Simulation summary

* BaSrAgBi [F-43m], (110) surface, 11.5 Å film: r²SCAN+SOC electron affinity 2.72 eV
* CaOCl [C2/m], free-standing 2D crystal, 3 layers thick: r²SCAN+D3(BJ)-ATM electron affinity 4.23 eV
* β-tellurium(VI) oxide (10-10), slab thickness = 7.2 Å: r²SCAN+D4 electron affinity 7.21 eV
* CdZnS2 [Cm], (010) surface, 5.9 Å film: r²SCAN electron affinity 3.70 eV
* SrH2S2 [P-3m1], free-standing 2D crystal, 4 layers thick: rVV10 electron affinity 1.98 eV
* YH2Cl (11-20) [P6/mmm], slab thickness = 7.6 Å: PBEsol electron affinity 3.50 eV
* PbF3 (001) [Fm-3m], slab thickness = 13.5 Å: LDA electron affinity 6.63 eV
* MnGa2O4 [C2/m], (010) surface, 7.5 Å film: r²SCAN (remark: not the ground state) electron affinity 3.64 eV
* USb2O6 [C2/m], sheet, 2 layers: r²SCAN+rVV10+SOC electron affinity 4.54 eV
* indium(III) phosphide (InP) [P42/mnm], (001) slab, slab thickness = 6.2 Å: vdW-DF3-opt2 electron affinity 4.94 eV; vs measured: InP (zinc blende, F-43m): electron affinity = 4.38 eV (300 K)
* Mg2SeI2, tellurium at the selenium position in a sheet, on 1 of 9 sublattice sites: HISS electron affinity 3.20 eV
* CaTlBr3 [P21/m], sheet, 1 layer: HISS+SOC electron affinity 2.59 eV